Calculated properties

compound; space group; method; calculated band gap Eg [eV]
MgZrB2O6; R-3; r2SCAN; 4.84